DFT results

crystal  system  method  remark  Ga 1s BE shift (initial state only) vs. mean Ga BE of the defect-free film [eV]  change in the atom's initial-state Ga 1s binding energy on introducing the defect [eV]
a-InGaZnO<sub>4</sub> obtained at a quenching rate of 270 K ps⁻¹  Ga atom (bonded to 4 O; 3.57 Å from the defect) at an O vacancy holding one H (charge +1; as H on metal; the missing O was bonded to 2 In and 2 Zn; nearest metals Zn at 2.0 Å, Zn at 2.0 Å, In at 2.1 Å, Zn at 3.2 Å and Ga at 3.3 Å)  DFT (r2SCAN)  not checked against measurements; a learned potential made the glass; includes a lasting rearrangement of the glass; without the cell's charged background, about 0.2 eV higher per unit of positive charge; with the core hole its sign may differ  0.02  -0.07